First-principles data

HSE06 gives a N3≡Ga• dangling bond near the Al2SiO5/GaN(0001) interface (0.9 Å into the GaN from interface 1, the Ga face, (0001), of GaN against Al2SiO5, total charge 0, reaction: among the atoms of Ga• + H2, a step that breaks H-H and forms Ga-H) (remark: one path at one site in one model; the end was held apart, and is no minimum; not checked against measurements) a relative energy of the final state (zero: separated neutral dangling bond and H2 gas molecule) of 1.54 eV.
r²SCAN gives polar orthorhombic (Pca21) ZrO2 with Nd on 6.25% of the cation sites and compensating vacancies on 1.56% of the O sites ((111) film at +2% biaxial strain, one quasi-random Zr30Nd2O63 cell) (remark: not checked against measurements) an orientationally averaged static dielectric constant, clamped cell of 31.5, a static dielectric constant normal to the film at fixed strain of 30.3, a direction-averaged optical permittivity of 4.96, a static dielectric tensor component ε_11 at fixed strain, with 1 along the long axis a of 23.3, a clamped static relative permittivity along b of 32.5 and a static relative permittivity ε_r along the polar c-axis at constant strain of 38.6.